GGA-PBEsol gives MnCoSi in Pnma, No. 62 a DOS within ~0.4 eV of E_F of 0.857 states/eV per atom, a spin polarisation of the electronic states near the Fermi level of -3.44 % and a highest spin moment of any atom of 2.263 μ_B. In the lab, MnCoSi (Pnma) shows an ordered moment of 3 μB (TiNiSi type, for Mn, approximate).
GGA-PBEsol gives B2 PtHf in Pm3̄m, No. 221 a DOS within ~0.4 eV of E_F of 0.840 states/eV per atom.
rSCAN gives ordered Zr₀.₅Ti₀.₅Si in Pm, No. 6 a DOS within ~0.4 eV of E_F of 0.332 states/eV per atom.
GGA-PBEsol predicts that NbW3S7Se in Pm (+1% uniaxial strain along [100]) has a DOS within ~0.4 eV of E_F of 0.230 states/eV per atom.